Calculations on Hf4In3 in P6/mmm with r²SCAN yield a reflectance dip wavelength of 630 nm and a R at the reflectance dip of 50 %.
With r²SCAN, we obtain for HfCu2Zn3 in P63/mmc a reflectivity for light of wavelength 450 nm of 41 %, a reflectivity for light of wavelength 550 nm of 61 %, a reflectivity for light of wavelength 633 nm of 64 % and a reflectivity for light of wavelength 650 nm of 65 %.
With r²SCAN, we obtain for TaSe4 in P4/mcc a ρλ figure of merit along the worst transport axis of 59.8 ×10⁻¹⁶ Ω m².
With r²SCAN, we obtain for Zr2TaB6 in P6/mmm, #191 (remark: metallic, and in good metals electrons carry most of the heat) an electronic contribution to the thermal conductivity (WF law, PBEsol, 300 K) of 130 W/m-K, a B/G ratio of 1.17, a longitudinal sound velocity of 8.41 km/s, a shear wave velocity of 5.32 km/s, an average sound velocity of 5.85 km/s, a Debye characteristic temperature of 812 K and a κ_min of 2.3 W/m-K.
With r²SCAN, we obtain for CaAu3Ge in P4/nmm a N_3d(EF) of Ca in states/(eV·Ca atom) of 0.43, a N_5d(EF) of Au in states/(eV·Au atom) of 0.081, a N_4s(EF) of Ge in states/(eV·Ge atom) of 0.089 and a N_4p(EF) of Ge in states/(eV·Ge atom) of 0.32.
With r²SCAN, we obtain for W2Zn9Ga3 in P-3m1, #164 an imaginary dielectric function ε2 (interband only) at 3 eV of 20 and an imaginary dielectric function ε2 (interband only) at 5 eV of 15.
Calculations on ordered Hf0.25Zr0.75W2 in R3m, #160 with r²SCAN yield a N_5d(EF) of Hf in states/(eV·Hf atom) of 0.32, a N_4d(EF) of Zr in states/(eV·Zr atom) of 0.33 and a N_5d(EF) of W in states/(eV·W atom) of 0.35.
With HSE06, we obtain for CaY2HfO6 in R3 a calculated Eg^dir of 6.37 eV, a bandgap calculated with spin–orbit coupling (SOC) of 6.26 eV and a calculated min. direct gap (incl. SOC) of 6.36 eV.